Formula  Symmetry  Case  Functional  ΔE<sub>f</sub> [eV]
MgLaNi4  F-43m  neutral Mg vacancy, 24-atom cell, from the pure elements  r²SCAN  0.44